DFT results

r2SCAN+rVV10//rev-vdW-DF2 gives the surface reaction CH3CH2C_ads → CH3CHC_ads + H_ads on single-crystal Ir(211) (remark: the same calculation in rev-vdW-DF2 missed its lab check) an activation barrier from the adsorbed reactant of 0.38 eV.

optB88-vdW//rev-vdW-DF2 predicts that the MoSi2(110) surface step SiClI2(a) → SiClI(a) + I(a) (tetragonal phase, Mo/Si-terminated) (remark: the same calculation in rev-vdW-DF2 missed its lab check; further bonds break past the saddle; the top lies below the separated reactants or products) has an activation barrier from the adsorbed reactant of 0.11 eV.

RPBE//rev-vdW-DF2 predicts that the Ti(NH)I2*-to-Ti(HI)NI* step over the N/Ti-terminated TiN(100) facet has an activation barrier from the adsorbed reactant of 2.87 eV.

rev-vdW-DF2 predicts that the reaction SiHBr2* → SiHBr* + Br* on Si-terminated C54-TiSi2(111) (remark: this method missed its lab check; the saddle has no imaginary mode on a rigid slab) has an activation barrier from the adsorbed reactant of 0.10 eV.